Task: estimate the MACE-MPA-0 (machine-learned potential) result for Co$_2$PtPdCu$_2$ (space group P-4m2, #115).
Answer: highest Gamma-point phonon wavenumber of the calculated cell 248.8 cm⁻¹

Task: estimate the SevenNet-0 (machine-learned potential) result for Ta$_2$CoAgCu$_4$ (space group Pmm2, #25) (1/1 superlattice).
Answer: highest Gamma-point phonon wavenumber of the calculated cell 232.4 cm⁻¹